First-principles data

Within PBE, CdZnS2 in P-4m2, #115 (uniaxial [100] strain of -4.5%) is found to have a lattice parameter c of 5.907 angstrom, a mass per unit volume of 4.455 g/cm3, a mean NN distance of 2.405 angstrom, a shortest Zn–neighbor distance in the first coordination shell of 2.352 angstrom, a largest Zn–ligand distance in the first coordination shell of 2.375 angstrom and a mean ε_trans of 1.365 %.